- YSc2Al3N6 (P2/m): PET-MAD-S 1.6+D3(BJ) (machine-learned potential) (remark: doubtful: the cell and its end members may not have kept one structure) energy of mixing ΔE$_{mix}$ (reference states: YSc$_5$N$_6$ and YAl$_5$N$_6$, both in space group P2/m) 162.4 meV/atom